a-InGaZnO (In:Ga:Zn = 1:1:2), O atom (bonded to 1 Ga and 3 Zn at 1.85 to 2.24 Å), defect-free, quenched sample 6 by HSE06 on r2SCAN geometries (remark: such values missed their lab check; a learned potential made the glass) -> oxygen-17 quadrupolar coupling C_Q -2.91 MHz
α-cristobalite SiO2(101) with 4.9 Q³ silanols per nm², aniline adsorbed, 1.63 nm² cell by r2SCAN+rVV10 (remark: not checked against measurements) -> adsorption energy of the intact molecule, negative when bound -0.85 eV
anatase TiO2 supercell of 8 formula units with 1 La and 1 Ta substituting for Ti, lowest arrangement found, stress-free, space group P1 by GGA-PBEsol (remark: not checked against measurements) -> lowest Γ-point optical phonon frequency (24-atom cell, no LO-TO splitting) 44 1/cm, highest optic-mode wavenumber at the Brillouin-zone centre (cell of 24 atoms, LO–TO splitting omitted) 915 1/cm
4H-silicon carbide, Fe(Si), 4H polytype, charge +1, spin 3/2, on the hexagonal site of Si, about C3v symmetry, nucleus: C with 3 Si at 1.87 to 1.88 Å and 1 Fe at 1.94 Å, 1.94 Å from the atom with the most spin by DD-PBE0 on HSE06 geometries (remark: the ground state is unsure) -> ¹³C Fermi contact term a 12.0 MHz, dipolar ¹³C hyperfine coupling constant T (A∥ = a_iso + 2T) 5.88 MHz, atomic spin population (Voronoi partitioning) 0.171 electrons
bare W(110), HfCl4 adsorbed on a full inhibitor layer of benzotriazole (bound by benzotriazole → C6H5N3*; 2.0 per nm²), 1.48 nm² cell by r2SCAN+rVV10 -> shortest distance from the molecule's Cl to an inhibitor's H 2.30 Å, shortest distance from the molecule's Hf to an inhibitor's N 2.18 Å, Δz of the precursor's Hf from the undisturbed layer's top heavy atom, positive above it -0.1 Å, adsorbate net charge from Bader analysis -0.23 e
isolated neutral Si–K diatomic system, lowest electronic state found, classical scattering by the repulsive part of the potential, by centre-of-mass energy by scalar-relativistic MP2 (remark: not checked against measurements) -> elastic momentum-transfer cross section Qm at 100 eV 3.41 Å², elastic momentum-transfer cross section Qm at 300 eV 1.83 Å², elastic momentum-transfer cross section Qm at 1000 eV 0.781 Å², elastic momentum-transfer cross section Qm at 3000 eV 0.334 Å²
cubic strontium titanate, N(i) by HSE06 hybrid DFT (remark: this charge state isn't settled) -> dNN(N–O) at q = +3 1.24 Å, dNN(N–O) at q = +2 1.34 Å, dNN(N–O) at q = 0 1.30 Å, dNN(N–O) at q = -1 1.42 Å
surface reaction C2H5(ads) + O(ads) → C2H4(ads) + OH(ads) on Ru(10-15) by harmonic transition-state theory on rev-vdW-DF2 (remark: this method missed its lab check on barriers) -> common logarithm of the rate constant of the forward reaction in s⁻¹ per site, at 200 °C and unit coverages -0.3, common logarithm of the rate constant of the forward reaction in s⁻¹ per site, at 300 °C and unit coverages 2.1, common logarithm of the rate constant of the forward reaction in s⁻¹ per site, at 400 °C and unit coverages 3.7, log10 of the reverse rate coefficient in s⁻¹ per surface site at 300 °C, for unit coverages of the reacting species 0.7